Computed values

Within PBEsol, the neutral hafnium vacancy (V$_{Hf}$) in Hf$_2$Zr$_3$N$_5$ (C2/m) (30-atom cell) is found to have an average DOS within approximately ±0.4 eV of the Fermi level of 0.254 states/eV per atom.

Iron-site chromium (Cr$_{Fe}$) in Li$_2$Fe$_2$PAs (P4mm) (1 in 8) was studied in PBE, where its average DOS within approximately ±0.4 eV of the Fermi level equals 0.546 states/eV per atom, its degree of spin polarisation around E$_F$ equals -29.26 %, its total magnetization of the cell equals 4.257 μB and its largest atomic spin magnetic moment equals 1.561 μB.

Within GFN1-xTB (tight binding), silicon-site boron (B$_{Si}$) (next to 1 C) in Si$_3$CGe$_2$ (P3m1) (1 in 12) is found to have an average DOS within approximately ±0.4 eV of the Fermi level of 0.148 states/eV per atom.

Within AM05, substitutional zinc (Zn$_{Pt}$) in fcc Pt (1 in 27) is found to have an average DOS within approximately ±0.4 eV of the Fermi level of 1.371 states/eV per atom.

Within r2SCAN, Ni substituting for Si (site 1 of 5) in W4GeSi7 (Amm2) (1 in 21) is found to have an average DOS within approximately ±0.4 eV of the Fermi level of 0.278 states/eV per atom.

Ga substituting for Si (next to 6 Co, 1 Pd and 6 Si) in Co3PdSi4 (R3) (25% Ga) was studied in PBE (remark: doubtful: the average over energy may be far from the value at the Fermi level itself, and can even change the other way), where its average DOS within approximately ±0.4 eV of the Fermi level equals 0.392 states/eV per atom.

Within r2SCAN, selenium-site phosphorus (P$_{Se}$) in 1T-PtSe$_2$ (P$\bar{3}$m1) (8.33% P) (remark: doubtful: the average over energy may be far from the value at the Fermi level itself, and can even change the other way) is found to have an average DOS within approximately ±0.4 eV of the Fermi level of 0.184 states/eV per atom.

face-centered cubic Ag was studied in r²SCAN+rVV10 (remark: doubtful), where its average DOS within approximately ±0.4 eV of the Fermi level equals 0.301 states/eV per atom.

Within r²SCAN+rVV10, InBP$_2$ (R3m) is found to have an average DOS within approximately ±0.4 eV of the Fermi level of 0.052 states/eV per atom.

YNiC$_2$ (Amm2) was studied in PBEsol, where its average DOS within approximately ±0.4 eV of the Fermi level equals 0.312 states/eV per atom.

LaB$_3$C$_3$ (R3m) was studied in r2SCAN, where its average DOS within approximately ±0.4 eV of the Fermi level equals 0.174 states/eV per atom.

Within PBEsol, CuAlSnO$_4$ (Imma) (remark: doubtful) is found to have an average DOS within approximately ±0.4 eV of the Fermi level of 0.258 states/eV per atom and a degree of spin polarisation around E$_F$ of -28.36 %.

Within PBE, neutral strontium on the magnesium site (Sr$_{Mg}$) in LiSr$_4$Mg (I422) (24-atom cell) is found to have an average DOS within approximately ±0.4 eV of the Fermi level of 1.074 states/eV per atom.

Within r2SCAN, carbon-site chlorine (Cl$_{C}$) (next to 6 Mo) in WMo$_3$C$_4$ (P6$_3$/mmc) (1 in 16) is found to have an average DOS within approximately ±0.4 eV of the Fermi level of 0.298 states/eV per atom.

Within PBEsol, silicon-site aluminum (Al$_{Si}$) in NiSi (Pmmn) (25% Al) is found to have an average DOS within approximately ±0.4 eV of the Fermi level of 0.216 states/eV per atom.

Within PBEsol, neutral silver on the zinc site (Ag$_{Zn}$) in ZnAg$_3$ (P6$_3$/mmc) (24-atom cell) (remark: doubtful) is found to have an average DOS within approximately ±0.4 eV of the Fermi level of 0.254 states/eV per atom.

Within r²SCAN+D3(BJ), a neutral W vacancy (site 3 of 3) in TaW3S8 (Pmm2) (24-atom cell) is found to have an average DOS within approximately ±0.4 eV of the Fermi level of 0.491 states/eV per atom.

Zr substituting for Ti in Ti2CN (R-3m) (12.5% Zr) was studied in WC, where its average DOS within approximately ±0.4 eV of the Fermi level equals 0.322 states/eV per atom.

The neutral phosphorus vacancy (V$_{P}$) (site 2 of 2) in Ga$_5$N$_2$P$_2$As (R3m) (40-atom cell) was studied in LDA, where its average DOS within approximately ±0.4 eV of the Fermi level equals 0.127 states/eV per atom.

Within PBEsol, copper-site platinum (Pt$_{Cu}$) in Heusler ScCu$_2$In (1 in 16) is found to have an average DOS within approximately ±0.4 eV of the Fermi level of 0.389 states/eV per atom.

Within r2SCAN, TiWAl$_6$ (P4/mmm) is found to have an average DOS within approximately ±0.4 eV of the Fermi level of 0.284 states/eV per atom.

Within PBEsol, palladium-site zinc (Zn$_{Pd}$) in PdCu$_3$ (R$\bar{3}$m) (under -1% of biaxial strain in the (111) plane, 11.1% Zn) is found to have an average DOS within approximately ±0.4 eV of the Fermi level of 0.327 states/eV per atom.

Within PBEsol, germanium-site antimony (Sb$_{Ge}$) (site 2 of 3) in Ge$_7$Si (R3) (14.3% Sb) is found to have an average DOS within approximately ±0.4 eV of the Fermi level of 0.321 states/eV per atom.

Within r2SCAN, aluminum-site germanium (Ge$_{Al}$) (next to 6 Al and 4 Pt) in Pt$_2$CuAl$_6$ (P$\bar{3}$m1) (16.7% Ge) is found to have an average DOS within approximately ±0.4 eV of the Fermi level of 0.308 states/eV per atom.